Calculated properties

Formula	System	Theory	Remark	A_iso(⁷⁵As) [MHz]	⁷⁵As anisotropic HFCC (A∥ − A_iso)/2 [MHz]
zinc blende gallium arsenide	Ta substituting for Ga, charge 0, spin 1, about Td symmetry, nucleus: As with 4 Ga at 2.45 to 2.46 Å, 6.2 Å from the atom with the most spin, mean of 12 alike	r²SCAN on HSE06 geometries	the isotropic part lacks core polarization; in a test radical the isotropic part was over 25% off the all-electron value	5.05	0.54